aqueous [ScF2(H2O)4]⁺, octahedral, singlet / ωB97M-V/SMD//B3LYP-D4 with no outer waters / HOMO energy: -12.499 eV / lowest unoccupied MO energy (orbital may be spatially diffuse): 0.419 eV / continuum solvation free energy ΔG_solv: -427.5 kJ/mol / molecular dipole moment referenced to the center of mass: 16.71 D
aqueous-phase [Sr(NH3)(OH)(H2O)5]+, singlet complex with a pentagonal-bipyramidal structure / ωB97M-V/SMD//B3LYP-D4 with no outer waters / HOMO energy: -9.743 eV / lowest unoccupied MO energy (orbital may be spatially diffuse): 0.333 eV / continuum solvation free energy ΔG_solv: -401.2 kJ/mol / molecular dipole moment referenced to the center of mass: 13.35 D
aqueous-phase [Ag(NH3)(H2O)3]+, roughly tetrahedral, singlet / ωB97M-V/SMD//B3LYP-D4 with no outer waters / HOMO energy: -9.921 eV / lowest unoccupied MO energy (orbital may be spatially diffuse): 0.398 eV / continuum solvation free energy ΔG_solv: -252.0 kJ/mol / molecular dipole moment referenced to the center of mass: 3.05 D
[PtCl(OH)(H2O)2] dissolved in water, square-planar configuration, multiplicity 1 / ωB97M-V/SMD//B3LYP-D4 with no outer waters / HOMO energy: -8.951 eV / lowest unoccupied MO energy (orbital may be spatially diffuse): 0.668 eV / continuum solvation free energy ΔG_solv: -124.9 kJ/mol / total dipole μ_tot: 9.77 D
aqueous [Ru(C2H4N4)(OH)(H2O)4]²⁺, octahedral, doublet, ligand bound by 1 ring N, protonated at ring N; ligand, in any protonation state: 3-amino-1,2,4-triazole / ωB97M-V/SMD//B3LYP-D4 with no outer waters / HOMO energy: -9.028 eV / lowest unoccupied MO energy (orbital may be spatially diffuse): -0.784 eV / continuum solvation free energy ΔG_solv: -881.8 kJ/mol / molecular dipole moment referenced to the center of mass: 11.84 D
[Zr(O2)(OH)2(H2O)2] dissolved in water, roughly trigonal prismatic, singlet, ligand bound by 2 O; ligand, in any protonation state: peroxide / ωB97M-V/SMD//B3LYP-D4 with no outer waters / HOMO energy: -9.027 eV / lowest unoccupied MO energy (orbital may be spatially diffuse): 0.571 eV / continuum solvation free energy ΔG_solv: -215.8 kJ/mol / total dipole μ_tot: 15.88 D
aqueous [TaF2(OH)4]⁻, octahedral, singlet / ωB97M-V/SMD//B3LYP-D4 with no outer waters / HOMO energy: -10.640 eV / lowest unoccupied MO energy (orbital may be spatially diffuse): 0.866 eV / continuum solvation free energy ΔG_solv: -301.8 kJ/mol / molecular dipole moment referenced to the center of mass: 7.47 D
[OsO4(OH)2]²⁻ anion in water, distorted octahedral structure, 2S + 1 = 1 / ωB97M-V/SMD//B3LYP-D4 with no outer waters / HOMO energy: -9.494 eV / lowest unoccupied MO energy (orbital may be spatially diffuse): -1.115 eV / continuum solvation free energy ΔG_solv: -913.2 kJ/mol / molecular dipole moment referenced to the center of mass: 4.92 D
aqueous-phase [Fe(C2H3O2)(OH)(H2O)4]+, octahedral, sextet, ligand bound by 1 carboxyl O; ligand, in any protonation state: acetate / ωB97M-V/SMD//B3LYP-D4 with no outer waters / HOMO energy: -10.538 eV / lowest unoccupied MO energy (orbital may be spatially diffuse): -1.236 eV / continuum solvation free energy ΔG_solv: -340.3 kJ/mol / molecular dipole moment referenced to the center of mass: 11.20 D
aqueous [Ni(HO2)3(H2O)3]⁻, octahedral, triplet, ligand bound by 3 O, protonated at O ×3; ligand, in any protonation state: peroxide / ωB97M-V/SMD//B3LYP-D4 with no outer waters / HOMO energy: -8.381 eV / lowest unoccupied MO energy (orbital may be spatially diffuse): 0.812 eV / continuum solvation free energy ΔG_solv: -394.0 kJ/mol / molecular dipole moment referenced to the center of mass: 13.41 D
[FeCl2(OH)(H2O)2] dissolved in water, distorted trigonal bipyramidal, sextet / ωB97M-V/SMD//B3LYP-D4 with no outer waters / HOMO energy: -10.210 eV / lowest unoccupied MO energy (orbital may be spatially diffuse): -1.238 eV / continuum solvation free energy ΔG_solv: -110.5 kJ/mol / total dipole μ_tot: 10.51 D
[MoO2(C3H2O4)(OH)(H2O)]- in aqueous media, distorted octahedral, singlet, ligand bound by 2 carboxyl O; ligand, in any protonation state: malonate / ωB97M-V/SMD//B3LYP-D4 with no outer waters / HOMO energy: -10.099 eV / lowest unoccupied MO energy (orbital may be spatially diffuse): -0.039 eV / continuum solvation free energy ΔG_solv: -273.0 kJ/mol / molecular dipole moment referenced to the center of mass: 6.00 D
aqueous-phase [HfF(OH)2(H2O)4]+, singlet complex with a pentagonal-bipyramidal structure / ωB97M-V/SMD//B3LYP-D4 with no outer waters / HOMO energy: -11.027 eV / lowest unoccupied MO energy (orbital may be spatially diffuse): 0.472 eV / continuum solvation free energy ΔG_solv: -401.0 kJ/mol / molecular dipole moment referenced to the center of mass: 13.27 D
C2H2N3⁻(aq), singlet; ligand, in any protonation state: 1,2,3-triazole / ωB97M-V/SMD//B3LYP-D4 with no outer waters / HOMO energy: -8.649 eV / lowest unoccupied MO energy (orbital may be spatially diffuse): 1.586 eV / continuum solvation free energy ΔG_solv: -267.9 kJ/mol / molecular dipole moment referenced to the center of mass: 5.22 D
[Ni(NH2OH)(H2O)5]²⁺(aq), octahedral, triplet, ligand bound by 1 amine N, protonated at O on N; ligand, in any protonation state: hydroxylamine / ωB97M-V/SMD//B3LYP-D4 with no outer waters / HOMO energy: -10.611 eV / lowest unoccupied MO energy (orbital may be spatially diffuse): 0.433 eV / continuum solvation free energy ΔG_solv: -885.2 kJ/mol / molecular dipole moment referenced to the center of mass: 4.43 D
[Ni(C6H6NO6)(H2O)2]- in aqueous media, octahedral, triplet, ligand bound by 1 amine N and 3 carboxyl O; ligand, in any protonation state: nitrilotriacetate / ωB97M-V/SMD//B3LYP-D4 with no outer waters / HOMO energy: -9.097 eV / lowest unoccupied MO energy (orbital may be spatially diffuse): 0.709 eV / continuum solvation free energy ΔG_solv: -390.0 kJ/mol / molecular dipole moment referenced to the center of mass: 13.53 D
[Ni(OH)3(H2O)3] dissolved in water, octahedral, S = 1/2 / ωB97M-V/SMD//B3LYP-D4 with no outer waters / HOMO energy: -10.054 eV / lowest unoccupied MO energy (orbital may be spatially diffuse): -1.207 eV / continuum solvation free energy ΔG_solv: -157.1 kJ/mol / total dipole μ_tot: 6.75 D
aqueous [Al(C4H5O6)(H2O)4]²⁺, octahedral, singlet, ligand bound by 1 alcohol OH and 1 carboxyl O, protonated at alcohol O, carboxyl O and coordinated alcohol O; ligand, in any protonation state: L-tartrate / ωB97M-V/SMD//B3LYP-D4 with no outer waters / HOMO energy: -10.751 eV / lowest unoccupied MO energy (orbital may be spatially diffuse): 0.351 eV / continuum solvation free energy ΔG_solv: -973.3 kJ/mol / molecular dipole moment referenced to the center of mass: 19.21 D
aqueous-phase [Ru(NH3)(OH)(H2O)4]+, S = 0 state in an octahedral environment / ωB97M-V/SMD//B3LYP-D4 with no outer waters / HOMO energy: -7.368 eV / lowest unoccupied MO energy (orbital may be spatially diffuse): 0.465 eV / continuum solvation free energy ΔG_solv: -345.7 kJ/mol / molecular dipole moment referenced to the center of mass: 8.66 D
[Ba(NH3)(H2O)8]²⁺(aq), capped square antiprismatic, singlet / ωB97M-V/SMD//B3LYP-D4 with no outer waters / HOMO energy: -10.840 eV / lowest unoccupied MO energy (orbital may be spatially diffuse): 0.206 eV / continuum solvation free energy ΔG_solv: -771.0 kJ/mol / molecular dipole moment referenced to the center of mass: 8.27 D
aqueous species CH3N5, singlet, protonated at ring N; ligand, in any protonation state: 5-aminotetrazolate / ωB97M-V/SMD//B3LYP-D4 with no outer waters / HOMO energy: -9.229 eV / lowest unoccupied MO energy (orbital may be spatially diffuse): 1.287 eV / continuum solvation free energy ΔG_solv: -79.2 kJ/mol / total dipole μ_tot: 9.15 D
aqueous-phase [WO(OH)2(H2O)3]+, spin doublet, distorted octahedral coordination / ωB97M-V/SMD//B3LYP-D4 with no outer waters / HOMO energy: -8.424 eV / lowest unoccupied MO energy (orbital may be spatially diffuse): 0.293 eV / continuum solvation free energy ΔG_solv: -429.5 kJ/mol / molecular dipole moment referenced to the center of mass: 15.31 D
aqueous [Zr(OH)5(H2O)]⁻, distorted octahedral, singlet / ωB97M-V/SMD//B3LYP-D4 with no outer waters / HOMO energy: -10.049 eV / lowest unoccupied MO energy (orbital may be spatially diffuse): 0.699 eV / continuum solvation free energy ΔG_solv: -370.1 kJ/mol / molecular dipole moment referenced to the center of mass: 8.71 D
[GeF4]²⁻ anion in water, see-saw coordination, S = 0 state / ωB97M-V/SMD//B3LYP-D4 with no outer waters / HOMO energy: -7.994 eV / lowest unoccupied MO energy (orbital may be spatially diffuse): 1.519 eV / continuum solvation free energy ΔG_solv: -893.0 kJ/mol / molecular dipole moment referenced to the center of mass: 2.84 D
[WO3(O2)]²⁻ anion in water, roughly trigonal bipyramidal, singlet, ligand bound by 2 O; ligand, in any protonation state: peroxide / ωB97M-V/SMD//B3LYP-D4 with no outer waters / HOMO energy: -9.061 eV / lowest unoccupied MO energy (orbital may be spatially diffuse): 1.156 eV / continuum solvation free energy ΔG_solv: -905.8 kJ/mol / molecular dipole moment referenced to the center of mass: 0.53 D
aqueous-phase [Pb(CH2N5)(H2O)4]+, roughly square pyramidal, singlet, ligand bound by 1 ring N; ligand, in any protonation state: 5-aminotetrazolate / ωB97M-V/SMD//B3LYP-D4 with no outer waters / HOMO energy: -8.829 eV / lowest unoccupied MO energy (orbital may be spatially diffuse): 0.601 eV / continuum solvation free energy ΔG_solv: -366.7 kJ/mol / molecular dipole moment referenced to the center of mass: 10.59 D
[TiO(SO4)(H2O)4] dissolved in water, distorted octahedral, singlet, ligand bound by 1 sulfuryl O; ligand, in any protonation state: sulfate / ωB97M-V/SMD//B3LYP-D4 with no outer waters / HOMO energy: -10.232 eV / lowest unoccupied MO energy (orbital may be spatially diffuse): 0.236 eV / continuum solvation free energy ΔG_solv: -314.7 kJ/mol / total dipole μ_tot: 25.39 D
aqueous-phase [Ga(C6H6O7)(H2O)4]+, octahedral, singlet, ligand bound by 1 alcohol O and 1 carboxyl O, protonated at carboxyl O ×2; ligand, in any protonation state: citrate / ωB97M-V/SMD//B3LYP-D4 with no outer waters / HOMO energy: -9.978 eV / lowest unoccupied MO energy (orbital may be spatially diffuse): 0.344 eV / continuum solvation free energy ΔG_solv: -552.2 kJ/mol / molecular dipole moment referenced to the center of mass: 27.35 D
aqueous [CeF5]²⁻, trigonal bipyramidal, doublet / ωB97M-V/SMD//B3LYP-D4 with no outer waters / HOMO energy: -7.205 eV / lowest unoccupied MO energy (orbital may be spatially diffuse): 0.617 eV / continuum solvation free energy ΔG_solv: -829.6 kJ/mol / molecular dipole moment referenced to the center of mass: 0.48 D
[GaF2(OH)(H2O)3] dissolved in water, S = 0 state in an octahedral environment / ωB97M-V/SMD//B3LYP-D4 with no outer waters / HOMO energy: -10.722 eV / lowest unoccupied MO energy (orbital may be spatially diffuse): 0.426 eV / continuum solvation free energy ΔG_solv: -212.0 kJ/mol / total dipole μ_tot: 14.13 D
[Co(HO2)3(H2O)3]- in aqueous media, octahedral, quartet, ligand bound by 3 O, protonated at O ×3; ligand, in any protonation state: peroxide / ωB97M-V/SMD//B3LYP-D4 with no outer waters / HOMO energy: -8.178 eV / lowest unoccupied MO energy (orbital may be spatially diffuse): 0.827 eV / continuum solvation free energy ΔG_solv: -357.4 kJ/mol / molecular dipole moment referenced to the center of mass: 6.28 D
aqueous [Ru(C3H4N2)(OH)(H2O)4]²⁺, octahedral, doublet, ligand bound by 1 ring N, protonated at ring N; ligand, in any protonation state: pyrazole / ωB97M-V/SMD//B3LYP-D4 with no outer waters / HOMO energy: -9.442 eV / lowest unoccupied MO energy (orbital may be spatially diffuse): -0.953 eV / continuum solvation free energy ΔG_solv: -903.3 kJ/mol / molecular dipole moment referenced to the center of mass: 10.17 D